We ran HSE06 on La2CoPdC [P4/mmm] and found that its DOS near E_F (about ±0.4 eV) is 0.386 states/eV per atom, its Voigt–Reuss–Hill shear modulus is 37.63 GPa, its aggregate Young's modulus Y (VRH) is 100.5 GPa, its elastic constant C11 is 183.1 GPa, its elastic constant C12 is 62.02 GPa and its elastic constant C13 is 32.18 GPa. We ran PBEsol on the (110) surface of BeGeAs2 [I-42d] (15.3 Å film) and found that its electron affinity (EA) is 4.76 eV.